LAK + Landauer transport run on S impurity at the bcc W Σ9 (114)[1-10] symmetric tilt GB, interstitial site, solute coverage 1.17 atoms/nm² (remark: the same calculation in r2SCAN missed its lab check on pure metals' clean boundaries; may not be converged) finished: added area-specific resistance vs. the undoped boundary = 0.12 fΩ m², Sharvin-corrected specific resistance = 1.66 fΩ m², ⟨R⟩, average electron reflection probability = 56.0 %, specific Landauer conductance (per unit area) = 0.3365 ×10¹⁵ S/m²
PBEsol + Landauer transport run on fcc Cu with B at its Σ7 (111) twist grain boundary, interstitial site, solute coverage 0.86 atoms/nm² (remark: the same calculation in r2SCAN missed its lab check on pure metals' clean boundaries; the solute changed the boundary's structure; may not be converged) finished: added area-specific resistance vs. the undoped boundary = 0.030 fΩ m², Sharvin-corrected specific resistance = 0.136 fΩ m², ⟨R⟩, average electron reflection probability = 13.1 %, specific Landauer conductance (per unit area) = 0.9684 ×10¹⁵ S/m²
LAK + Landauer transport run on O-decorated Σ3(111)/[1-10] coherent twin GB in fcc-Ir, substitutional at Ir site, 1.3 solute atoms/nm² (remark: the same calculation in r2SCAN missed its lab check on pure metals' clean boundaries; may not be converged) finished: added area-specific resistance vs. the undoped boundary = 0.126 fΩ m², Sharvin-corrected specific resistance = 0.226 fΩ m², ⟨R⟩, average electron reflection probability = 29.6 %, specific Landauer conductance (per unit area) = 1.310 ×10¹⁵ S/m²
PBEsol + Landauer transport run on Ru at a symmetric tilt GB (Σ11, GB plane (113), rotation axis [1-10]) in Mo (bcc), substitutional at Mo site, 3.04 solute atoms/nm² (remark: the same calculation in r2SCAN missed its lab check on pure metals' clean boundaries; may not be converged) finished: added area-specific resistance vs. the undoped boundary = 0.094 fΩ m², Sharvin-corrected specific resistance = 0.911 fΩ m², ⟨R⟩, average electron reflection probability = 53.4 %, specific Landauer conductance (per unit area) = 0.5863 ×10¹⁵ S/m²